{"formula": "Ru (11-22) GB with interstitial S (site 2) and a host vacancy (loose site)", "xc": "LDA (VASP, on a learned potential's structure)", "per-defect segregation energy [eV]": -2.00, "grain boundary energy per unit area [J m-2]": 0.245}
{"formula": "(10-15) grain boundary in Ru with C in hole 1 and C in hole 2 and S for its roomy atom", "xc": "PET-MAD (a learned potential)", "per-defect segregation energy [eV]": -0.996, "grain boundary energy per unit area [J m-2]": 0.238, "grain-boundary free volume [Å]": 0.802}
{"formula": "a Σ3(112) grain boundary in Cu with S for its tight atom, in a 2-fold cell", "xc": "r2SCAN (our DFT code, on a learned potential's structure, mesh ang: 32)", "per-defect segregation energy [eV]": -0.448}
{"formula": "a Σ19(116) grain boundary in Cu with C in hole 2 and C for its roomy atom", "xc": "PET-MAD (a learned potential)", "per-defect segregation energy [eV]": -1.16, "grain boundary energy per unit area [J m-2]": -0.156, "grain-boundary free volume [Å]": 0.591}
{"formula": "a Σ7(123) grain boundary in Co, second form, with P in hole 1 and B in hole 2 and B in hole 3", "xc": "r2SCAN (our DFT code, relaxing)", "per-defect segregation energy [eV]": -1.47, "grain boundary energy per unit area [J m-2]": -1.49, "grain-boundary free volume [Å]": 0.816}
{"formula": "a Σ19(116) grain boundary in Cu with its roomy atom taken out", "xc": "r2SCAN (our DFT code, relaxing)", "per-defect segregation energy [eV]": -0.161, "grain boundary energy per unit area [J m-2]": 1.22, "grain-boundary free volume [Å]": 0.532}
{"formula": "Ru (10-11) GB with C interstitials at sites 1 and 3", "xc": "PET-MAD (a learned potential)", "per-defect segregation energy [eV]": -0.236, "grain boundary energy per unit area [J m-2]": -0.176, "grain-boundary free volume [Å]": 1.01}
{"formula": "Σ13(320) Mo grain boundary with S substituted at both the loose and tight sites", "xc": "PET-MAD (a learned potential, grain ang: 18, relaxed ang: 13)", "per-defect segregation energy [eV]": -1.79, "grain boundary energy per unit area [J m-2]": 0.0841, "grain-boundary free volume [Å]": 0.915}
{"formula": "Σ3(111) grain boundary in Co with substitutional N at the tight site (4-fold supercell)", "xc": "PET-OMATPES (a learned potential)", "per-defect segregation energy [eV]": 1.11, "grain boundary energy per unit area [J m-2]": 0.961, "grain-boundary free volume [Å]": 0.542}
{"formula": "O-segregated Σ3(111) Cu GB (2-fold cell, interstitial site 1)", "xc": "r²SCAN", "per-defect segregation energy [eV]": -0.558, "grain boundary energy per unit area [J m-2]": -0.779, "grain-boundary free volume [Å]": 0.665, "area-specific resistance [fΩ m²]": 1.233}
{"formula": "vacancy-containing (10-12) GB in Ru (tight site vacant)", "xc": "PET-MAD (a learned potential)", "per-defect segregation energy [eV]": -1.44, "grain boundary energy per unit area [J m-2]": 1.50, "grain-boundary free volume [Å]": 0.305}
{"formula": "Σ9(114) grain boundary in W with B at interstitial sites 1 and 2", "xc": "PET-MAD (a learned potential)", "per-defect segregation energy [eV]": -2.84, "grain-boundary free volume [Å]": 0.661}
{"formula": "Mo Σ11(332) grain boundary with C at interstitial site 3, C substituted at the loose site and O substituted at the tight site", "xc": "r²SCAN", "per-defect segregation energy [eV]": -0.798, "grain boundary energy per unit area [J m-2]": 0.296, "grain-boundary free volume [Å]": 1.49, "area-specific resistance [fΩ m²]": 1.663}
{"formula": "Σ5(310) molybdenum grain boundary with C segregated to interstitial positions 1 and 3 as well as the small-volume substitutional site", "xc": "PET-MAD (a learned potential)", "per-defect segregation energy [eV]": -1.60, "grain-boundary free volume [Å]": 1.13}
{"formula": "(11-24) grain boundary in ruthenium with oxygen occupying interstitial position 1", "xc": "PET-MAD (a learned potential)", "per-defect segregation energy [eV]": -0.97, "grain boundary energy per unit area [J m-2]": 1.21, "grain-boundary free volume [Å]": 0.418}
{"formula": "a Σ11(113) grain boundary in Cu with O in hole 1 and C for its roomy atom", "xc": "r²SCAN", "per-defect segregation energy [eV]": -0.983, "grain boundary energy per unit area [J m-2]": -2.62, "grain-boundary free volume [Å]": 2.23, "area-specific resistance [fΩ m²]": 1.054}
{"formula": "Σ13(320) iridium grain boundary with chlorine replacing the host atom at the large-volume site", "xc": "LDA (Quantum ESPRESSO, on a learned potential's structure)", "per-defect segregation energy [eV]": -2.87}